{"formula": "(010) Pd4PtMg surface", "sg": "#65", "case": "film thickness 11.6 Å", "xc": "r2SCAN+SOC", "density of states N(E) averaged over approximately EF ± 0.2 eV [states/eV per atom]": 1.067}
{"formula": "ZnCoIr2", "case": "thin (110)-oriented layer, roughly 8 angstroms thick", "xc": "HSE06 hybrid DFT", "density of states N(E) averaged over approximately EF ± 0.2 eV [states/eV per atom]": 0.471, "degree of spin polarisation around EF [%]": 2.11, "max. atomic spin moment ms [μ_B]": 2.104}
{"formula": "(110) Heusler InPd2Ti surface", "case": "film thickness 9.0 Å", "xc": "r2SCAN+rVV10+SOC", "density of states N(E) averaged over approximately EF ± 0.2 eV [states/eV per atom]": 0.857}
{"formula": "(111) GaSc3 surface", "sg": "#221", "case": "film thickness 10.0 Å", "xc": "HSE12s", "density of states N(E) averaged over approximately EF ± 0.2 eV [states/eV per atom]": 0.937}